{"compound": "YRh4B4", "space_group": "P42/nmc", "method": "DFT (LDA)", "DOS near EF (about ±0.4 eV) [states/eV per atom]": 0.419}
{"compound": "Ru3PtAl4", "space_group": "R-3m", "method": "DFT-PBEsol", "DOS near EF (about ±0.4 eV) [states/eV per atom]": 0.465}
{"compound": "Y4Pd3Ge", "space_group": "Pmm2", "system": "neutral Y vacancy (next to 4 Ge and 3 Pd), 32-atom cell", "method": "HISS", "DOS near EF (about ±0.4 eV) [states/eV per atom]": 0.512}
{"compound": "Sr2CaPd3Sb4", "space_group": "#115", "method": "r²SCAN+SOC", "DOS near EF (about ±0.4 eV) [states/eV per atom]": 0.405}